At the r2SCAN meta-GGA level, Sn2Ge3S2Te3 (Cm) (-0.5% uniaxial strain along [100]) shows an atomic volume of 27.3 Å3/atom.

At the r2SCAN meta-GGA level, CeAgGe (P63mc) shows a net spin moment of 0.34 μB per atom.

At the MACE-MPA-0 (machine-learned potential) level, Sn5Ge3 (P1) shows an enthalpy of formation of 0.09 eV/atom.

According to TASK, zinc-blende CdTe (F-43m) (+3.38% shear strain between [001] and [110]) has a theoretical energy band gap of 1.81 eV. Measurements on unstrained CdTe (sphalerite, F-43m) find a band gap of 1.5 eV (at Γ).